When a vacancy of N next to interstitial H in wurtzite GaN (space group P63mc) (net spin 1 μB at charge +1 and 0 μB at charge 0) is calculated with DD-r2SCAN + one-dimensional multiphonon theory with HSE06 coupling (remark: one charge is never the lowest (negative U); from an extrapolated curve; near or past the s-wave limit, so it only shows fast capture; such values missed their lab check badly, and real capture can be far faster), the electron capture cross-section σ$_{n}$ at 300 K via direct multiphonon emission, defect charge q = +1 before capture is 5.2e-13 cm².

We ran DD-PBE0 on r2SCAN geometries on a single interstitial Mo atom in a-Ta$_{2}$O$_{5}$ (charge state +1, E$_{F}$ at midgap, averaged over the lowest-energy site of each cell) (remark: not checked against measurements; a learned potential made the glass) and found that its dissolution energy with respect to a free Mo atom is -4.27 eV.

When CH$_{3}$CCH adsorbed on the Co/Si termination of CoSi$_{2}$(110) is calculated with r2SCAN+rVV10//rev-vdW-DF2 (remark: the same calculation in rev-vdW-DF2 missed its lab check), the chemisorption or physisorption energy (negative if bound) is -2.87 eV and the ΔE$_{f}$ [CH$_{4}$(g)/H$_{2}$(g) reference] is 2.44 eV.

When NHNH(ads) → 2 NH(ads) on Ru(10$\bar{1}$1) is calculated with rev-vdW-DF2 (remark: this method missed its lab check), the activation energy from the adsorbed reactant is 0.57 eV and the transition-state energy referenced to the vapour-phase reactant is -2.84 eV.

We ran RPBE on interstitial C at the coincidence interface of C54 TiSi2(001) with Ti-terminated TiN(111) (one solute atom per 1.38 nm², matched at 7:19 surface cells, rotated by 4.2°, TiN strained by -3.1% and -3.6%, with a the shortest axis and c the longest) (remark: not checked against measurements; an idealized interface, with no sites tried inside the TiN; the host has moments that may be an artifact; the interface was relaxed in a higher electronic state) and found that its segregation energy of the most favorable segregation site, with respect to an interstitial site in bulk TiSi$_{2}$ (negative for binding) is -2.32 eV.

We ran CCSD(T)//ωB97X-D3(BJ) on the gas-phase dissociative ionization e⁻ + Ti(SH)4 → Ti(SH)3⁺ + SH + 2 e⁻ (remark: not checked against measurements; some of this molecule's thresholds have a large triples correction) and found that its thermochemical threshold E$_{th}$(0 K) is 10.85 eV.

We ran r2SCAN+rVV10 on the band of the O-H stretch of OH bonded to two Zr (6 modes per cell) on hydroxylated ($\bar{1}$11) face of monoclinic-phase ZrO$_{2}$ with bridge-bonded OH at an areal density of 4.5 nm⁻² (computational cell 1.3 nm² in area) (remark: not checked against measurements) and found that its IR band intensity per simulation cell (electric field along the surface normal) is 41 km/mol.

When Si-terminated IrSi(011) bearing a NH$_{3}$ adlayer (axes b < a < c) (slab area 1.57 × 10⁻¹⁴ cm² per cell) is calculated with optB88-vdW//rev-vdW-DF2 (remark: not checked against measurements; the program warned about an electronic state), the E$_{ads}$ per adsorbate at 5.1 nm⁻² (average, negative = bound) is -0.74 eV.

We ran r2SCAN on HSE06 geometries on interstitial Y in diamond cubic Si (space group Fd-3m) (charge +1, spin 1, about C3v symmetry, nucleus: Si with 4 Si at 2.35 to 2.36 Å, 5.99 Å from the atom with the most spin, mean of 3 alike) (remark: the ground state is unsure) and found that its net spin within the atom's Voronoi cell is 0.008 electrons.

We ran r2SCAN on PBEsol geometries on randomly located boron interstitial defects (B_i) in titanium (space group P6$_{3}$/mmc, No. 194) (defect-to-lattice-site ratio 6.2:100) and found that its approximate Ti share of the projected DOS at the Fermi level is 99 % and its approximate B share of the projected DOS at the Fermi level is 1 %.

We ran rev-vdW-DF2//r2SCAN+rVV10 on the reaction Si(OH)(OtBu)3 → Si(OtBu)3* + OH* (Si(OH)(OtBu)3 = tris(tert-butoxy)(hydroxy)silane) on pristine W(110) (1.13 nm² of surface per supercell) (remark: r2SCAN+rVV10 missed its lab check on barriers; crowded by its periodic images; the saddle may be that of another motion) and found that its ΔE‡ relative to the separated reactants is -1.51 eV and its maximum barrier from a local minimum on the reaction path is 0.19 eV.

We ran r²SCAN on a free-standing 1.12 nm thick (10-10) film of Pd2Si (space group P-62m) (14 atomic layers, both faces Pd-terminated and cut 0.34 Å above the next Si layer, 300 K, current along [1-210]) (remark: not checked against measurements) and found that its ballistic conductance normalised to width is 4.89 G₀/nm, its conductance per unit cross-section in the ballistic limit is 0.338 ×10¹⁵ S/m², its bulk-normalized ballistic conductance per area is 0.944 and its electrical conductivity normalized to the bulk value for the same constant relaxation time is 0.634.

When the gas-phase reaction SiH(CH3)3 → Si(CH3)2 + CH4 is calculated with transition-state theory on PBE0-D3(BJ) with Lindemann falloff (remark: the same calculation in ωB97M-V missed its lab check on main-group rates), the log10 of the pressure-dependent rate constant in s⁻¹ at 300 °C and 100 Pa of N$_{2}$ is -14.1.

When the reaction RuO4 → RuO3* + O* at a full inhibitor layer of 2,2,6,6-tetramethyl-3,5-heptanedione (enol) (bound by Hthd → C11H19O2* + ½ H2; 1.3 per nm²) on bare Cu(111) (1.48 nm² cell) is calculated with optB88-vdW//r2SCAN+rVV10 (remark: not checked against measurements; the inhibitors move aside, over an unknown barrier), the ΔE$_{rxn}$ (separated reactants → adsorbed products) is -2.62 eV.

We ran r2SCAN+rVV10 on the reaction Si-O + H2O → Si-OH + H-O of one molecule with one Si-O bond in La$_{2}$Si$_{2}$O$_{7}$ in the amorphous state (at one 1.62 Å bond selected for low product energy, attacked Si coordinated by 4 O, leaving O by 1 Si and 2 La, its other bonds at 100° and 145° to the breaking bond) (remark: a learned potential made the glass; other bonds change too) and found that its zero-point contribution to the precursor-state energy (referenced to the gas-phase molecule and pristine glass) is 0.12 eV and its ΔE$_{ZPE}$ for the reaction (starting from the free gas and the empty glass) is 0.11 eV.

We ran ωB97M-V/SMD//B3LYP-D4 on TS3 (Si(OH)$_{3}$-OSi(OSiH$_{3}$)$_{3}$ + HF, Si–O cleavage path, SiO$_{2}$ cluster model, aq.) (3 further explicit waters, etchant at 1 mol/L, associative path; at this point: Si-O breaks and H transfer) and found that its Wiberg bond index (WBI) for the Si-O bond to the departing group is 0.38, its q$_{IAO}$(central Si) is 1.91 e and its net atomic charge of the leaving O from IAO population analysis is -0.92 e.

When MoO(H$_{2}$O)(NH$_{2}$)* dissociation to MoO(NH$_{2}$)* + H$_{2}$O* on β-Mo$_{2}$N(001) (Mo/N termination) is calculated with rev-vdW-DF2 (remark: the saddle is mainly another motion than the bond's breaking), the transition-state Mo–O bond length for the bond being broken is 2.84 Å, the absolute value of the transition-state imaginary frequency, frozen slab is 89 cm-1, the net adsorbate charge at the transition state from Bader analysis is -0.59 e and the E$_{ZPE}$(TS) − E$_{ZPE}$(IS) is -0.05 eV.

We ran RPBE on Ti2Rh (space group I4/mmm) (remark: not checked against measurements) and found that its combined area of the spin-up and spin-down Fermi surfaces is 20.1 Å⁻², its ⟨v$_{F}$⟩ is 4.41 ×10⁵ m/s and its DOS at E$_{F}$ is 0.456 states/(eV atom).

We ran RPBE on interstitial N at the coincidence interface of C54 TiSi2(001) with Si-terminated 3C-SiC(111) (one solute in every 0.59 nm², 3:7 surface cells coincident, 10.7° twist, SiC lattice strained by 1.6% and 1%, axes ordered from a (shortest) to c (longest)) (remark: the same calculation in r2SCAN missed its lab check; an idealized interface, with no sites tried inside the SiC) and found that its Rice-Wang ΔW$_{sep}$ per solute, solute retained on the cleaved TiSi$_{2}$ surface (< 0 embrittling) is 0.15 eV.

We ran r2SCAN + T-matrix and Boltzmann transport on a Cl substitutional on P in cubic aluminum monophosphide (charge state +2, free-carrier scattering neglected, defect concentration 1 × 10²⁰ cm⁻³, T = 300 K, RTA) (remark: this method missed its lab check on dopants that give free carriers; the defect's scattering is probably a little low) and found that its frequency below which phonons carry 50% of the heat is 3.5 THz and its phonon mean free path ℓ at which the normalised accumulated κ is 50% is 58 nm.

When a N substitutional on O in magnesium monoxide (space group Fm$\bar{3}$m, No. 225) is calculated with r²SCAN, the QTAIM charge of the N atom with the defect in the +2 charge state is -1.03 e, the QTAIM charge of the N atom with the defect in the +1 charge state is -1.24 e, the QTAIM charge of the N atom with the defect in the 0 charge state is -1.79 e and the QTAIM charge of the N atom with the defect in the -1 charge state is -2.44 e.

When a tetragonal PbTiO$_{3}$(001) film (space group P4mm) between two short-circuited RuO$_{2}$-terminated SrRuO$_{3}$(001) electrodes (17 cation planes thick, ending in PbO, cubic perovskite SrRuO3 strained to fit the film, abrupt single-domain model, with Sr in place of all the outermost cations at its top interface, polarized toward the top interface) is calculated with TASK on r2SCAN+rVV10 geometries (remark: the same calculation in HSE06 missed its lab check; carriers spilled into the film in r2SCAN+rVV10, so barriers and fields reflect a pinned band edge, not the interface), the E$_{C}$ − E$_{F}$ at the interface that the polarisation points away from is 1.42 eV, the n-type SBH (polarization into the interface) is -0.26 eV, the hole SBH at the interface on the tail side of the polarization vector is 1.03 eV and the hole barrier height for polarization directed toward the interface is 2.71 eV.

When the gas-phase dissociation ZnH(OEt)⁺ → ZnH⁺ + OEt is calculated with ωB97M-V//ωB97X-D3(BJ) (remark: not checked against measurements; a structure keeps a stray imaginary mode), the fragmentation energy at 0 K is 2.38 eV.

When gaseous SiMe3(vinyl) is calculated with PBE0-D3(BJ), the dipole moment is 0.17 D, the E$_{HOMO}$ is -7.61 eV, the computed energy difference between the LUMO and the HOMO is 7.38 eV, the zero-point energy (ZPE) is 402.2 kJ/mol, the standard molar entropy at 298 K is 394 J/(mol K) and the harmonic wavenumber of the most intense infrared absorption is 856 cm-1.